formula, system, functional, remark, result
the gas-phase reaction Hf(SiMe3)4 → Hf(SiMe3)3 + SiMe3, -, a collision-limit estimate on r²SCAN-D4//PBE0-D3(BJ), not checked against measurements, common logarithm of an upper bound on the high-pressure-limit rate constant in s⁻¹ at 200 °C -6.6; common logarithm of an upper bound on the high-pressure-limit rate constant in s⁻¹ at 300 °C -1.9; common logarithm of an upper bound on the high-pressure-limit rate constant in s⁻¹ at 400 °C 1.4
clean (100)-oriented MgO surface, "S atom (in SH; bonded to H, and to Mg of the surface; accepting an H bond from O) of reacted H2S (split into SH (on Mg) and H (on O)), at a coverage of 0.71/nm²", HSE06 ΔSCF on r²SCAN+rVV10 geometries, "its lab check passed, but had no case like this; other products may be lower", "S 2p3/2 binding energy (referenced to the vacuum level of the adsorbate-free surface, calibrated to one measured line) 165.53 eV"
A-lanthanum sesquioxide, "C-for-O substitution, charge -1, spin 1/2, on the O site with 6 La at a mean 2.73 Å, about D3d symmetry, nucleus: La with 6 O at 2.39 to 2.78 Å and 1 C at 2.73 Å, 2.73 Å from the atom with the most spin, mean of 6 alike", DD-PBE0 on HSE06 geometries, the isotropic part lacks core polarization, isotropic part of the ¹³⁹La hyperfine tensor 43.7 MHz; axial component T of the ¹³⁹La A-tensor (A∥ = a_iso + 2T) 14.8 MHz
antipolar Pbca-ZrO2 with 3.12% of the host cations replaced by barium and 1.56% of the oxygen sites left vacant to compensate, "on a (111) polar-phase template at +1% epitaxial strain, in its own energetically favored orientation, one Zr31BaO63 quasirandom configuration", HSE06 on r²SCAN+rVV10 geometries, not checked against measurements, calculated energy gap (counting any defect levels) 5.29 eV
gaseous Si2Cl6, -, PBE0-D3(BJ), -, static dipole moment 0.00 D; HOMO eigenvalue -8.73 eV; calculated HOMO-LUMO gap (E_LUMO − E_HOMO) 7.58 eV; zero-point correction 32.0 kJ/mol; S⦵ at 298 K 446 J/(mol K)
rock salt Al0.75Sc0.25N with Lu on 4.17% of the cation sites, "stress-free, one quasi-random Al34Sc12Lu2N48 cell", r²SCAN+rVV10, this method missed its lab check, "energy difference from the wurtzite phase, E − E_wurtzite 171.3 meV per formula unit"
the reaction Al(CH3)ClI* → Al(CH3)I* + Cl* on Al-terminated Al3Ti(110), -, rev-vdW-DF2, this method puts whole depositions too far uphill, "reaction energy relative to isolated adsorbed species, without coadsorbate interactions 0.19 eV"
Mo(C6H6)2_ads → Mo(C6H6)_ads + C6H6_ads on the Mo(110) slab (areal density of preadsorbed C6H6 = 1.7 nm⁻²), surface cell area 1.75 nm², rev-vdW-DF2, this method missed its lab check on clean surfaces' barriers; the clean surface's value is doubtful; DFT didn't follow the whole path; it binds differently on the clean surface, "coverage-induced shift of the transition-state energy from its clean-surface value, both relative to the gas phase -0.09 eV"
DB_In (back bonds to 2 P + 1 O) near the HfO2/InP interface on the In-terminated (001) face of InP, "0.9 Å into the InP from interface 2, the lower cation-terminated (001) face of InP against HfO2, total charge +1, reaction: In-H + H in a bond of the channel → bare In + H2", hybrid DFT (HSE06), one path at one site in one model; the bonds that change differ from those named; not checked against measurements, "transition-state energy relative to an isolated neutral dangling bond, gas-phase H2 and a hole at the valence-band maximum of InP -0.22 eV"
a-Al2O3 (7.2 OH/nm²), "reaction O-H* + SiPh(OMe)3 → O-SiPh(OMe)2* + MeOH (SiPh(OMe)3 = trimethoxy(phenyl)silane), at a gas pressure of 10 Pa, in a 2.22 nm² simulation cell", transition-state theory on HSE06-D3(BJ)//r²SCAN+rVV10, r2SCAN+rVV10 missed its lab check on sticking probabilities; a higher saddle may lie on the way; a lower path may exist; an unconfirmed saddle; one patch of a glass that a learned potential made; the saddle may be that of another motion; the slab has a lower form; with estimated vibrations, Arrhenius activation energy referenced to the adsorbed state at 250 °C 0.28 eV; log10(k/s⁻¹) from the adsorbed state at 250 °C 10.4; common logarithm of the rate coefficient for the reverse process (per second) at 250 °C 9.0; log10 of the reactive sticking probability at 250 °C 0.0
gaseous [LiI]2, name: lithium iodide dimer, ωB97M-V//ωB97X-D3(BJ), -, "ΔE for cation relaxation from the neutral equilibrium structure to a rearranged structure -0.91 eV; energy of the relaxed, rearranged anion relative to the anion at the neutral geometry -0.13 eV"
dissociative electron attachment to gas-phase GeFCl3 yielding Cl⁻ and GeFCl2, -, r²SCAN-D4//ωB97X-D3(BJ), not checked against measurements, thermodynamic threshold (T = 0 K) 0.20 eV